{"compound": "reactant complex of the gas-phase protolysis Hf(N(CH3)2)4 + (CH3)2NNH2 → Hf(CH3N(CH3)NH)(N(CH3)2)3 + HN(CH3)2", "system": "2S+1 = 1", "method": "ωB97X-D3(BJ)", "H–N separation for the bond created by the reaction [angstrom]": 2.67, "Mayer bond order of the H–N bond formed in the reaction": 0.00}
{"compound": "corundum (Al2O3)", "system": "pair made of substitutional N on the O site and substitutional Si on the Al site, charge +1, C1 symmetry, atom: the defect's Si, with 5 O and 1 N as neighbours", "method": "r2SCAN", "largest wavenumber from the one-atom partial Hessian (rest of the lattice frozen) [1/cm]": 574, "second-highest vibrational wavenumber from the single-atom partial Hessian (all other atoms frozen) [1/cm]": 507, "Einstein wavenumber along the softest principal axis (all other atoms fixed) [1/cm]": 478}
{"compound": "zincblende Si0.5Ge0.5", "system": "substitutional Nb on the Si site, an ordered alloy, charge -1, spin 1, about Td symmetry, nucleus: Si with 4 Ge at 2.39 to 2.40 Å, 7.87 Å from the atom with the most spin, mean of 12 alike", "method": "DD-PBE0 on HSE06 geometries", "net spin within the atom's Voronoi cell [electrons]": 0.001}
{"compound": "isolated Ru adatom on 2 ML of pseudomorphic Cu on Mo(110)", "method": "RPBE", "remark": "the same calculation in r2SCAN+rVV10 missed its lab check on metal adatoms; the adatom is metastable, as it's lower once it enters or rearranges the surface; the adatom is partly embedded, or the surface buckles under it; probably depends on the cell's size; functionals disagree on its spin; the added element's arrangement is assumed", "energy of adsorption from the free atom (negative for stable adsorption) [eV]": -3.689}
{"compound": "amorphous oxide of In and Ga in the atomic ratio 1:5", "system": "In atom (bonded to 5 O; 2.90 Å from the defect) at interstitial H (charge -1; as H on metal; nearest metals Ga at 1.6 Å, Ga at 2.1 Å, In at 2.9 Å, Ga at 3.0 Å and Ga at 3.0 Å)", "method": "LAK on r2SCAN geometries", "remark": "such values missed their lab check, which had only other elements; a learned potential made the glass; usually not the lowest form at this charge", "C_Q(¹¹⁵In) [MHz]": 337}
{"compound": "*N2H4 → *NH2NH + *H on NH*-precovered Ru(10-15), 8.9 NH* nm⁻²", "system": "simulation cell of 1.35 nm² in the surface plane", "method": "harmonic transition-state theory on optB88-vdW//rev-vdW-DF2", "remark": "the same calculation in rev-vdW-DF2 missed its lab check on clean surfaces' barriers; any barrier to entering the layer is left out", "common logarithm of the reaction probability per surface collision from the gas phase at 300 °C, layer blocking not included": -1.5}
{"compound": "interstitial oxygen close to the interface of o-Hf0.5Zr0.5O2(100) with amorphous SiO2", "system": "0.5 Å into the amorphous SiO2 from interface 2, bonded to 1 O + 1 Zr at charge 0, bonded to 1 Hf + 1 Si + 1 Zr at charge -2, Fermi level at the VBM of orthorhombic Hf0.5Zr0.5O2, against O2 molecules", "method": "HISS", "remark": "one site in one model; not checked against measurements", "defect formation energy in charge state 0 [eV]": 2.09, "defect formation energy in charge state -2 [eV]": 6.53}
{"compound": "gaseous OH", "system": "name: hydroxyl radical", "method": "binary-encounter-Bethe (BEB) theory on G0W0 levels//ωB97X-D3(BJ)", "remark": "this method missed its lab check", "total electron ionization (EI) cross-section maximum [Å²]": 1.99}
{"compound": "am-Ga2O3", "system": "O atom (neighbours Ga at 1.83 Å (which has 4 O), Ga at 1.93 Å (5 O), Ga at 1.97 Å (4 O); 3.03 Å from the defect) at an O vacancy (charge 0; the missing O was bonded to 3 Ga; nearest metals Ga at 1.4 Å, Ga at 1.7 Å, Ga at 2.3 Å, Ga at 3.3 Å and Ga at 3.4 Å)", "method": "r2SCAN", "remark": "not checked against measurements; a learned potential made the glass; includes a lasting rearrangement of the glass; with the core hole its sign may differ", "initial-state O 1s core-level binding energy shift relative to the O average in the defect-free film [eV]": -0.46, "initial-state oxygen 1s core-electron binding energy minus that of the same atom without the defect [eV]": -0.94}
{"compound": "Mn in place of W at the coincidence heterointerface of tetragonal WSi2(110) and Si-terminated zinc-blende (3C) SiC(111)", "system": "substituting on the most open W site, one solute atom per 0.71 nm², matched at 4:9 surface cells, rotated by 0.2°, SiC strained by -1.7% and -2.5%", "method": "r2SCAN", "remark": "not checked against measurements; an idealized interface, with no sites tried inside the SiC", "E_seg relative to a substitutional site in bulk WSi2 (negative if bound) [eV]": -0.64}
{"compound": "amorphous In-Ga oxide (In:Ga = 1:2)", "system": "O atom (bonded to 1 In and 3 Ga; to 3 Ga without the defect; 2.42 Å from the defect) at an O vacancy holding one H (charge +1; as H on metal; the missing O was bonded to 1 In and 2 Ga; nearest metals Ga at 1.8 Å, Ga at 1.9 Å, In at 2.1 Å, Ga at 3.0 Å and Ga at 3.3 Å)", "method": "r2SCAN", "remark": "such values missed their lab check; a learned potential made the glass", "¹⁷O quadrupole coupling constant (C_Q) [MHz]": 3.46, "η (EFG)": 0.14}
{"compound": "B3-type AlN with cation-site occupancies of 12.5% B and 12.5% La", "system": "no applied stress, one SQS realization with cell contents Al36B6La6N48", "method": "r2SCAN+rVV10", "remark": "the same calculation in HSE06 missed its lab check", "computed E_gap (counting any defect levels) [eV]": 2.59}
{"compound": "fcc Au Σ9 (221)/[1-10] symmetric tilt GB with Sn substituted for Au", "system": "GB coverage: 1 Sn/(0.51 nm²), loading: tension along the GB normal, T: 0 K, lateral lattice: fixed, bicrystal: 76 sites, min. width: 5.8 Å, GB spacing: 13 Å", "method": "r2SCAN", "mean lateral stress at the highest normal stress, tension positive [GPa]": 9.3, "in-plane shear stress on the boundary at peak normal stress [GPa]": 0.1}
{"compound": "CaMgSi2O6 in non-crystalline form", "system": "reaction Mg-O + NH3 → Mg-NH2 + H-O of one molecule with one Mg-O bond, at a 1.97 Å bond chosen for low product energy, attacked Mg: 4 O, leaving O: 1 Si + 2 Mg at 112° and 125° to the bond", "method": "r2SCAN on r2SCAN+rVV10 geometries", "remark": "barely checked against measurements; a learned potential made the glass; other bonds change too; probably about 0.2 eV too low, to judge by coupled cluster on molecules; the search is unsure in glasses with a metal; includes the molecule's move from another atom, where it may react more easily; the attacked bond doesn't fully break", "E_act with respect to the molecule's most favorable state next to the bond [eV]": 1.49}
{"compound": "C on Hf's site near the interface of monoclinic HfO2(001) on amorphous SiO2", "system": "0.4 Å into the monoclinic HfO2 from interface 2, at a site bonded to 7 O, Fermi level at the VBM of monoclinic HfO2, against graphite and hcp Hf", "method": "HISS", "remark": "one site in one model; includes a wider rearrangement of the stack; a hybrid's energy for a metal is a doubtful reference; not checked against measurements", "defect formation energy in charge state +2 [eV]": 5.01, "defect formation energy in charge state +1 [eV]": 6.60, "defect formation energy in charge state 0 [eV]": 8.15}
{"compound": "amorphous Ga-Zn oxide (Ga:Zn = 1:1)", "system": "O atom (neighbours Zn at 1.87 Å (which has 4 O), Zn at 2.01 Å (4 O), Zn at 2.01 Å (4 O), Zn at 2.08 Å (4 O)), defect-free, quenched sample 8, rearranged to a lower form, 1 eV broadening, energy scale calibrated to ZnO's measured peak", "method": "r2SCAN with half a core hole", "remark": "not checked against measurements; a learned potential made the glass", "O K-edge σ_abs at peak 1 of 3 [Mb]": 1.09, "O K-edge XAS peak cross-section (peak 2 of 3) [Mb]": 0.93, "σ_peak (O K-edge XAS, peak 3 of 3) [Mb]": 0.59}